First-principles data

compound, symmetry, system, theory, remark, net spin magnetization integrated over the cell [Bohr magnetons], largest single-site spin moment (m_max) [Bohr magnetons]
FeGa3, "P42/mnm, tetragonal", "point defect Pt_Ga (3-fold site), 8.33% Pt", PBEsol, "doubtful: the moment doesn't fit the electron count, so bands are partly filled on this k-mesh", 2.628, 0.901
ordered Mg0.5Cd0.25Zn0.25O, "P-4m2, tetragonal", "point defect Ag_Zn, 1 in 8", mBEEF, -, 1, 0.373
YCuPbS3, "Pnma, orthorhombic", "point defect Bi_Pb, 1 in 8", PBEsol, doubtful, 0.336, 0.082
CuO2F2, C2/m, "Sn substituting for Cu, 25% Sn", rVV10, -, 9, 0.639